Crystal, Case, Functional, VBM depth below vacuum [eV]
HfSn₂S₆, "ultrathin sheet, +2.4% biaxial strain in its plane", HSE06@PBE, 7.37
SnGeS₃, ultrathin sheet, HSE06@PBE, 6.23
SnS2, "sheet, +1% biaxial strain in its plane", SCAN, 7.19
zirconium(IV) sulfide, ultrathin sheet, HSE06@PBE, 7.03